Task: estimate the DFT-r2SCAN result for the Zr-S complex formed by replacing two Cu atoms with one Zr and one S in Cu (Fm-3m) (periodic simulation cell of 108 sites).
Answer: Zr-S distance (in the most stable configuration found) 2.56 Å